DFT results

rev-vdW-DF2 run on Co_3/m-WO3(001) (clean surface), unreacted with the surface (remark: the same calculation in r2SCAN+rVV10 missed its lab check; may include a change of the surface itself; an atom lies within the surface) finished: flat-lying to heaped or upright conversion energy = 0.77 eV